{"compound": "Sc3Mg5", "space_group": "I4/mmm, no. 139", "method": "MACE-MPA-0 (machine-learned potential)", "remark": "without LO-TO splitting", "highest Γ-point phonon frequency [cm-1]": 246}
{"compound": "In2RhCa", "space_group": "Cmcm, no. 63", "method": "SevenNet-l3i5 (machine-learned potential)", "remark": "without LO-TO splitting", "highest Γ-point phonon frequency [cm-1]": 164}
{"compound": "LaTlS2", "space_group": "R-3m", "method": "MACE-MPA-0 (machine-learned potential)", "remark": "without LO-TO splitting", "highest Γ-point phonon frequency [cm-1]": 235}
{"compound": "Cu2Ag2Pd3", "space_group": "C2/m, no. 12", "method": "r2SCAN meta-GGA", "remark": "without LO-TO splitting", "highest Γ-point phonon frequency [cm-1]": 210}
{"compound": "CuCo2", "space_group": "P-3m1, no. 164", "method": "DFT (PBEsol)", "remark": "without LO-TO splitting", "highest Γ-point phonon frequency [cm-1]": 300}
{"compound": "Ni2Ca3Sr2", "space_group": "C2/m, no. 12", "method": "DFT (PBEsol)", "remark": "without LO-TO splitting", "highest Γ-point phonon frequency [cm-1]": 194}
{"compound": "BiInNa2I6", "space_group": "R3, no. 146", "method": "PET-OMat-S (machine-learned potential)", "remark": "without LO-TO splitting", "highest Γ-point phonon frequency [cm-1]": 126}
{"compound": "CoTiSi", "space_group": "F-43m, no. 216", "method": "DFT (PBEsol)", "remark": "without LO-TO splitting", "highest Γ-point phonon frequency [cm-1]": 320}